1. trigonal TiLi2N2 in P-3m1: DFT-r2SCAN shear modulus μ 127 GPa, tensile modulus 291 GPa
2. trigonal W2TeS3 in P3m1: r²SCAN+rVV10 ΔE_f -0.65 eV/atom
3. tetragonal PbCaTe2 in P4/mmm: the RPA on formation and cohesion (on r²SCAN's orbitals) RPA energy of formation ΔE_f -1.16 eV/atom, E_coh (RPA) 3.41 eV/atom
4. Mg2GaPN4 in Pmn21: DFT-HSE06 calculated direct band gap 4.09 eV, calculated fundamental gap including spin–orbit effects 4.09 eV
5. monoclinic CaSr5O6 in C2/m: DFT-r2SCAN shear modulus μ 62 GPa, tensile modulus 153 GPa
6. half-Heusler ScPdBi in F-43m: DFT-r2SCAN mass density 8.84 g/cm³, E_hull (compound itself excluded from the hull) -143 meV per atom, cohesive energy E_c 4.38 eV/atom
7. popovite (Cu5O10As2): r²SCAN+U+rVV10 maximum on-site magnetic moment 0.70 Bohr magnetons, spontaneous magnetization 0.00 T, energy by which FM order is favored over the best competing order -11.5 meV per magnetic atom
8. orthorhombic Ga2GeO5 in Pnnm: derived from DFT (r²SCAN) r²SCAN bandgap before the G₀W₀ correction 3.31 eV
9. triclinic Fe13Ge2 in P-1, (212) surface plane: DFT-PBEsol surface energy σ 2.48 J/m^2
10. tetragonal TaAs in I4_1md, (103) surface plane: DFT-r2SCAN surface energy σ 1.86 J/m^2
11. trigonal Bi2Mg2Sr in P-3m1: AFQMC on cohesion (against r²SCAN+rVV10) AFQMC correction to the cohesive energy -0.13 eV/atom
12. cubic Sc3SbTe3 in Pm-3m: DFT-r2SCAN ΔE_f -1.24 eV/atom